Computed values

L21 FeCo₂Ge (uniaxially strained by +0.8% along [111]) was studied in MACE-MPA-0 (machine-learned potential) (remark: without LO-TO splitting), where its highest zone-center phonon frequency equals 220 cm⁻¹.
cubic SrPdF₆ (Fm3̄m, no. 225) was studied in PBEsol (remark: without LO-TO splitting), where its highest zone-center phonon frequency equals 610 cm⁻¹.
rhombohedral SiSTe (R3̄m, no. 166) (-0.75% (0001) biaxial strain) was studied in HSE06+D3(BJ) (remark: without LO-TO splitting), where its highest zone-center phonon frequency equals 456 cm⁻¹.
LiBrF4 (I-4) was studied in PBEsol (remark: without LO-TO splitting), where its highest zone-center phonon frequency equals 527 cm⁻¹.
Within r2SCAN, triclinic Mg₂Zn₃CdS₂Se₄ (P1, no. 1) ((100)-plane biaxial strain: -4.5%, cell clamped out of plane) (remark: without LO-TO splitting) is found to have a highest zone-center phonon frequency of 412 cm⁻¹.
monoclinic ordered Hf₂In₀.₅Ga₀.₅ (C2/m, no. 12) (lattice fixed to that of Ti₄InGa) was studied in PBEsol (remark: without LO-TO splitting), where its highest zone-center phonon frequency equals 256 cm⁻¹.
tetragonal Hf₂MnAu (P4/mmm, no. 123) was studied in r2SCAN (remark: doubtful; without LO-TO splitting), where its highest zone-center phonon frequency equals 229 cm⁻¹.
LiIrSe2 (R-3m) (+1.5% biaxial strain in the (11-20) plane) was studied in PBEsol (remark: without LO-TO splitting), where its highest zone-center phonon frequency equals 215 cm⁻¹.
Within HSE06, Ba5In (P4/mmm) (+2.4% biaxial strain in the (100) plane) (remark: without LO-TO splitting) is found to have a highest zone-center phonon frequency of 76 cm⁻¹.
Within r2SCAN, Ru2GaAl (Fm-3m) (on the lattice of Co2GaAl) (remark: without LO-TO splitting) is found to have a highest zone-center phonon frequency of 426 cm⁻¹.
tetragonal InGaAl₂N₄ (I4̄, no. 82) was studied in r2SCAN (remark: without LO-TO splitting), where its highest zone-center phonon frequency equals 724 cm⁻¹.
cubic In₃PtSn₈ (Pm3̄m, no. 221) was studied in HSE06 (remark: without LO-TO splitting), where its highest zone-center phonon frequency equals 140 cm⁻¹.
Within r2SCAN, La3Zn2Ga (P4/mmm) (-0.75% biaxial strain in the (100) plane) (remark: without LO-TO splitting) is found to have a highest zone-center phonon frequency of 119 cm⁻¹.
LiMgInO3 (Imm2) was studied in PBEsol (remark: without LO-TO splitting), where its highest zone-center phonon frequency equals 565 cm⁻¹.
ScGaWO6 (P-31c) (on the lattice of ScInWO6) was studied in HSE06 (remark: without LO-TO splitting), where its highest zone-center phonon frequency equals 772 cm⁻¹.
Within r2SCAN+D4, hexagonal BaCaOS (P6₃mc, no. 186) (remark: without LO-TO splitting) is found to have a highest zone-center phonon frequency of 551 cm⁻¹.